PBE0-D3(BJ)/SMD//B3LYP-D4 predicts that the aqueous SiH3-Br + H2O reaction (Si-Br cleavage) (associative reaction in pure water with 3 more waters included explicitly) (remark: this method missed its lab check; the change with temperature is unreliable; rough, as its top isn't a saddle) has a base-10 logarithm of the per-bond Eyring rate (s⁻¹) in neat water at 80 °C of 9.1 and a base-10 logarithm of the per-bond Eyring rate (s⁻¹) in neat water at 160 °C of 8.8.
LC-ωPBE-D3(BJ)/SMD//B3LYP-D4 gives the aqueous cleavage of the In-O bond of In(OH)2(H2O)-OSi(OH)3 (a cluster model of a silicate of In) by HF (3 further explicit waters, etchant at 1 mol/L, a path on which the metal first binds the new group) (remark: this method missed its lab check; the change with temperature is unreliable; the metal has fewer neighbors than in many solids, so may react far more easily than its film; the metal may hold too few waters; ωB97M-V's barriers on metals are below measured ones; forms with a further bridge, which can be much lower, were left out) a log10 k (Eyring, per bond, k in s⁻¹, 80 °C, 1 M etchant) of 7.6.
r2SCAN-D4/SMD//B3LYP-D4 gives the aqueous cleavage of the Si-N bond of SiCl(OH)2-NHSiH3 (a cluster model of nitride with leftover Cl) by water (helped by H3PO4) (3 further explicit waters, etchant at 1 mol/L, associative path) (remark: this method missed its lab check; the change with temperature is unreliable; ωB97M-V's Si-N barriers are far below those from measured etch rates) a log10 k (Eyring, per bond, k in s⁻¹, 80 °C, 1 M etchant) of 4.9 and a log10 k (Eyring, per bond, k in s⁻¹, 160 °C, 1 M etchant) of 4.3.
PBE0-D3(BJ)/SMD//B3LYP-D4 gives the aqueous cleavage of the Si-O bond of Si(OH)3-OAl(OH)3⁻ (a cluster model of a silicate of Al) by acid hydrolysis with H3O⁺ (3 further explicit waters, etchant at 1 mol/L, associative path) (remark: this method missed its lab check; the change with temperature is unreliable; the metal has fewer neighbors than in many solids, so may react far more easily than its film; the metal may hold too few waters; forms with a further bridge, which can be much lower, were left out) a log10 k (Eyring, per bond, k in s⁻¹, 80 °C, 1 M etchant) of -0.1 and a log10 k (Eyring, per bond, k in s⁻¹, 160 °C, 1 M etchant) of 2.1.
DLPNO-CCSD(T)/CBS//B3LYP-D4 plus ωB97M-V/SMD solvation predicts that the aqueous oxidation of the Si-Si bond of SiH2(SiH3)-SiH3 (a cluster model of silicon) by HO2⁻ (3 further explicit waters, etchant at 1 mol/L, multistep oxidation) (remark: this method missed its lab check; the change with temperature is unreliable) has a log10 k (Eyring, per bond, k in s⁻¹, 80 °C, 1 M etchant) of 5.4.
ωB97M-V/C-PCM//B3LYP-D4 predicts that Si(OH)2F–OSi(OH)3 + H2O (aqueous Si–O cleavage assisted by H3PO4, SiO2 cluster model) (extra explicit waters: 3, etchant: 1 M, mechanism: associative) (remark: this method missed its lab check; the change with temperature is unreliable) has a log10 k (Eyring, per bond, k in s⁻¹, 80 °C, 1 M etchant) of 2.9 and a log10 k (Eyring, per bond, k in s⁻¹, 160 °C, 1 M etchant) of 2.4.
r2SCAN-D4/SMD//B3LYP-D4 predicts that the combined attack of HF and H3O⁺ on a B(OH)2-NHSiH3 cluster representing SiBN with B–N bond rupture in aqueous medium (associative reaction path, 1 M etchant as a preformed complex, 3 added explicit waters) (remark: this method missed its lab check; the change with temperature is unreliable) has a lg(k/s⁻¹) per bond from Eyring theory at 80 °C and c(preassociated etchant) = 1 mol/L of 5.9.
r2SCAN-D4/SMD//B3LYP-D4 gives hydrolysis of the Ge–Si bond in the SiGe cluster model GeH(SiH3)F-SiH3 by H2O in aqueous solution (associative reaction in pure water with 3 more waters included explicitly) (remark: this method missed its lab check; the change with temperature is unreliable; ωB97M-V's barriers for Ge and SiGe are far above those from measured etch rates) a base-10 logarithm of the per-bond Eyring rate (s⁻¹) in neat water at 80 °C of -10.7 and a base-10 logarithm of the per-bond Eyring rate (s⁻¹) in neat water at 160 °C of -7.8.
PBE0-D3(BJ)/SMD//B3LYP-D4 predicts that H3O⁺-assisted Si–O bond scission by HF in the aluminum silicate cluster Si(OH)3-OAl(OH)2(H2O) in water (associative reaction path, 1 M etchant as a preformed complex, 3 added explicit waters) (remark: this method missed its lab check; the change with temperature is unreliable; the metal has fewer neighbors than in many solids, so may react far more easily than its film; the metal may hold too few waters; forms with a further bridge, which can be much lower, were left out) has a lg(k/s⁻¹) per bond from Eyring theory at 80 °C and c(preassociated etchant) = 1 mol/L of 4.6.
LC-ωPBE-D3(BJ)/SMD//B3LYP-D4 gives the aqueous cleavage of the Si-H bond of Si(AsH2)(SiH3)(OH)-H (a cluster model of silicon with arsenic) by HF2⁻ (extra explicit waters: 3, etchant: 1 M, mechanism: associative) (remark: this method missed its lab check; the change with temperature is unreliable) a log10 k (Eyring, per bond, k in s⁻¹, 80 °C, 1 M etchant) of 1.8.
PBE0-D3(BJ)/SMD//B3LYP-D4 gives the reaction of HBr with In(OH)2(H2O)–OIn(OH)2(H2O) (model compound for In2O3) that cleaves the In–O linkage in aqueous solution (with 3 extra waters treated explicitly, 1 mol L⁻¹ preassembled etchant, metal first coordinates the incoming group) (remark: this method missed its lab check; the change with temperature is unreliable; a structure keeps a stray imaginary mode; the metal has fewer neighbors than in many solids, so may react far more easily than its film; the metal may hold too few waters; ωB97M-V's barriers on metals are below measured ones; forms with a further bridge, which can be much lower, were left out) a lg(k/s⁻¹) per bond from Eyring theory at 80 °C and c(preassociated etchant) = 1 mol/L of 8.6.
PBE0-D3(BJ)/SMD//B3LYP-D4 predicts that H3PO4-promoted Si–N hydrolysis of the silicon nitride model cluster Si(NH2)2(OH)-N(SiH3)2 in water (extra explicit waters: 3, etchant: 1 M, mechanism: associative) (remark: this method missed its lab check; the change with temperature is unreliable; probably overstates the barrier, as another protonated group would leave first; ωB97M-V's Si-N barriers are far below those from measured etch rates) has a log10 k (Eyring, per bond, k in s⁻¹, 80 °C, 1 M etchant) of 3.2 and a log10 k (Eyring, per bond, k in s⁻¹, 160 °C, 1 M etchant) of 4.8.
ωB97M-V/C-PCM//B3LYP-D4 gives the aqueous etch step in which water breaks the Si-H bond of Si(SiH3)3-H (cluster model for silicon) with the aid of NH3 (extra explicit waters: 3, etchant: 1 M, mechanism: associative) (remark: this method missed its lab check; the change with temperature is unreliable) a log10 k (Eyring, per bond, k in s⁻¹, 80 °C, 1 M etchant) of -5.7.
r2SCAN-D4/SMD//B3LYP-D4 gives the aqueous cleavage of the As-O bond of As(OH)2-OAs(OH)2 (a cluster model of the native oxide of a III-V compound of As) by water (associative reaction in pure water with 3 more waters included explicitly) (remark: this method missed its lab check; the change with temperature is unreliable) a base-10 logarithm of the per-bond Eyring rate (s⁻¹) in neat water at 80 °C of 1.2 and a base-10 logarithm of the per-bond Eyring rate (s⁻¹) in neat water at 160 °C of 2.0.
LC-ωPBE-D3(BJ)/SMD//B3LYP-D4 predicts that the aqueous cleavage of the Si-H bond of Si(OSiH3)2(SiH3)-H (a cluster model of silicon's native oxide) by HF (3 further explicit waters, etchant at 1 mol/L, associative path) (remark: this method missed its lab check; the change with temperature is unreliable) has a log10 k (Eyring, per bond, k in s⁻¹, 80 °C, 1 M etchant) of -1.0.
PBE0-D3(BJ)/SMD//B3LYP-D4 predicts that the aqueous oxidation of the Si-H bond of Si(SiH3)3-H (a cluster model of silicon) by H2O2 with H3O⁺ (3 further explicit waters, etchant at 1 mol/L, its parts already together, one-step oxidation) (remark: this method missed its lab check; the change with temperature is unreliable) has a lg(k/s⁻¹) per bond from Eyring theory at 80 °C and c(preassociated etchant) = 1 mol/L of -5.5.
ωB97M-V/C-PCM//B3LYP-D4 gives acid hydrolysis of the Si–F bond in Si(OH)2F-F by aqueous H3O⁺ (extra explicit waters: 3, etchant: 1 M, mechanism: associative) (remark: this method missed its lab check; the change with temperature is unreliable; probably too high, as the hydronium must stay beside the bond) a log10 k (Eyring, per bond, k in s⁻¹, 80 °C, 1 M etchant) of -6.1 and a log10 k (Eyring, per bond, k in s⁻¹, 160 °C, 1 M etchant) of -4.7.
ωB97M-V/C-PCM//B3LYP-D4 gives the aqueous cleavage of the Ga-As bond of GaCl2(H2O)-AsH2 (a cluster model of GaAs) by HCl (3 further explicit waters, etchant at 1 mol/L, its parts already together, a path on which the metal first binds the new group) (remark: this method missed its lab check; the change with temperature is unreliable; the metal has fewer neighbors than in many solids, so may react far more easily than its film; the metal may hold too few waters; ωB97M-V's barriers on metals are below measured ones) a lg(k/s⁻¹) per bond from Eyring theory at 80 °C and c(preassociated etchant) = 1 mol/L of 4.3.
PBE0-D3(BJ)/SMD//B3LYP-D4 predicts that Si-Si oxidation in the SiH2(OH)-SiH2OH silicon cluster model by H2O2(aq) (3 additional explicit water molecules, 1 M etchant, stepwise oxidation) (remark: this method missed its lab check; the change with temperature is unreliable) has a log10 k (Eyring, per bond, k in s⁻¹, 80 °C, 1 M etchant) of 0.1.
DLPNO-CCSD(T)/CBS//B3LYP-D4 plus ωB97M-V/SMD solvation predicts that the reaction of aqueous OH⁻ with Si(OSiH3)(SiH3)2-H (a cluster model of the native oxide on silicon) that breaks the Si-H bond (extra explicit waters: 3, etchant: 1 M, mechanism: associative) (remark: this method missed its lab check; the change with temperature is unreliable; rough, as its top isn't a saddle) has a log10 k (Eyring, per bond, k in s⁻¹, 80 °C, 1 M etchant) of 4.1.
LC-ωPBE-D3(BJ)/SMD//B3LYP-D4 gives the wet-etch step in which aqueous HF2⁻ breaks the Y-O bond of the Y2O3 cluster model YF2(H2O)-OY(OH)2(H2O) (3 additional explicit water molecules, 1 M etchant, pathway in which the metal first binds the incoming group) (remark: this method missed its lab check; the change with temperature is unreliable; rough, as its top isn't a saddle; the metal has fewer neighbors than in many solids, so may react far more easily than its film; the metal may hold too few waters; ωB97M-V's barriers on metals are below measured ones; forms with a further bridge, which can be much lower, were left out) a log10 k (Eyring, per bond, k in s⁻¹, 80 °C, 1 M etchant) of 7.5.
PBE0-D3(BJ)/SMD//B3LYP-D4 predicts that the aqueous cleavage of the Si-N bond of Si(NH2)3-NHSiH3 (a cluster model of silicon nitride) by HF with acetic acid (3 further explicit waters, etchant at 1 mol/L, its parts already together, associative path) (remark: this method missed its lab check; the change with temperature is unreliable; probably overstates the barrier, as another protonated group would leave first; ωB97M-V's Si-N barriers are far below those from measured etch rates) has a lg(k/s⁻¹) per bond from Eyring theory at 80 °C and c(preassociated etchant) = 1 mol/L of 8.3.
r2SCAN-D4/SMD//B3LYP-D4 gives the aqueous cleavage of the Si-Si bond of SiH2(OH)-Si(SiH3)3 (a cluster model of silicon) by HF2⁻ (3 further explicit waters, etchant at 1 mol/L, associative path) (remark: this method missed its lab check; the change with temperature is unreliable) a log10 k (Eyring, per bond, k in s⁻¹, 80 °C, 1 M etchant) of 5.0.
LC-ωPBE-D3(BJ)/SMD//B3LYP-D4 gives attack by H2O2, with retention of its O–O bond, that ruptures the Si–O bond of a Si(OH)3-OSiH3 cluster representing SiO2 in aqueous medium (extra explicit waters: 3, etchant: 1 M, mechanism: associative) (remark: this method missed its lab check; the change with temperature is unreliable) a log10 k (Eyring, per bond, k in s⁻¹, 80 °C, 1 M etchant) of -3.1.
ωB97M-V/C-PCM//B3LYP-D4 gives the aqueous cleavage of the Si-O bond of Si(OH)2-O in the ring Si(OH)2O(Si(OH)2O)3 (a cluster model of SiO2) by water (3 further explicit waters, in pure water, associative path) (remark: this method missed its lab check; the change with temperature is unreliable) a base-10 logarithm of the per-bond Eyring rate (s⁻¹) in neat water at 80 °C of -0.9 and a base-10 logarithm of the per-bond Eyring rate (s⁻¹) in neat water at 160 °C of -0.2.
PBE0-D3(BJ)/SMD//B3LYP-D4 predicts that Sn(OH)2F–OSn(OH)3 + H3O⁺(aq) (Sn–O acid hydrolysis, SnO2 cluster model) (3 additional explicit water molecules, 1 M etchant, hydrolysis) (remark: this method missed its lab check; the change with temperature is unreliable; the metal has fewer neighbors than in many solids, so may react far more easily than its film; the metal may hold too few waters; ωB97M-V's barriers on metals are below measured ones; forms with a further bridge, which can be much lower, were left out) has a log10 k (Eyring, per bond, k in s⁻¹, 80 °C, 1 M etchant) of 7.0 and a log10 k (Eyring, per bond, k in s⁻¹, 160 °C, 1 M etchant) of 8.0.
r2SCAN-D4/SMD//B3LYP-D4 predicts that the wet-etch step in which aqueous OH⁻ breaks the Ga-O bond of the Ga2O3 cluster model GaF2(H2O)-OGa(OH)2(H2O) (3 additional explicit water molecules, 1 M etchant, hydrolysis) (remark: this method missed its lab check; the change with temperature is unreliable; the metal has fewer neighbors than in many solids, so may react far more easily than its film; the metal may hold too few waters; ωB97M-V's barriers on metals are below measured ones; forms with a further bridge, which can be much lower, were left out) has a log10 k (Eyring, per bond, k in s⁻¹, 80 °C, 1 M etchant) of 8.5.
ωB97M-V/C-PCM//B3LYP-D4 gives the aqueous reaction in which water splits the Si-O bond of the Ti-silicate cluster Si(OH)3-OTi(OH)3 (associative reaction in pure water with 3 more waters included explicitly) (remark: this method missed its lab check; the change with temperature is unreliable; the metal has fewer neighbors than in many solids, so may react far more easily than its film; the metal may hold too few waters; forms with a further bridge, which can be much lower, were left out) a base-10 logarithm of the per-bond Eyring rate (s⁻¹) in neat water at 80 °C of 1.1 and a base-10 logarithm of the per-bond Eyring rate (s⁻¹) in neat water at 160 °C of 1.4.
PBE0-D3(BJ)/SMD//B3LYP-D4 gives the aqueous reaction in which NH3 breaks the Ge-Ge bond of the Ge model cluster GeH2(GeH3)-GeH3 (direct mechanism with no adduct intermediate, 3 additional explicit waters, etchant concentration 1 mol/L) (remark: this method missed its lab check; the change with temperature is unreliable; ωB97M-V's barriers for Ge and SiGe are far above those from measured etch rates) a log10 k (Eyring, per bond, k in s⁻¹, 80 °C, 1 M etchant) of -11.2.
ωB97M-V/C-PCM//B3LYP-D4 predicts that the two-HF pathway for Si–N cleavage of the silicon nitride model cluster Si(NH2)3-NH2 in water (associative reaction path, 1 M etchant as a preformed complex, 3 added explicit waters) (remark: this method missed its lab check; the change with temperature is unreliable; ωB97M-V's Si-N barriers are far below those from measured etch rates) has a lg(k/s⁻¹) per bond from Eyring theory at 80 °C and c(preassociated etchant) = 1 mol/L of 8.3.
r2SCAN-D4/SMD//B3LYP-D4 gives Si–O bond cleavage in Si(CH3)3-OSi(OH)3 (silylated oxide or low-k film cluster model) by H2F3⁻ in aqueous solution (direct mechanism with no adduct intermediate, 3 additional explicit waters, etchant concentration 1 mol/L) (remark: this method missed its lab check; the change with temperature is unreliable) a log10 k (Eyring, per bond, k in s⁻¹, 80 °C, 1 M etchant) of 0.3.
LC-ωPBE-D3(BJ)/SMD//B3LYP-D4 predicts that the reaction of H3PO4 with Ga(OH)2(H2O)–AsH2 (model compound for GaAs) that cleaves the Ga–As linkage in aqueous solution (6 additional explicit water molecules, 1 M etchant, pathway in which the metal first binds the incoming group) (remark: this method missed its lab check; the change with temperature is unreliable; the metal has fewer neighbors than in many solids, so may react far more easily than its film; the metal may hold too few waters; ωB97M-V's barriers on metals are below measured ones) has a log10 k (Eyring, per bond, k in s⁻¹, 80 °C, 1 M etchant) of 2.7 and a log10 k (Eyring, per bond, k in s⁻¹, 160 °C, 1 M etchant) of 4.5.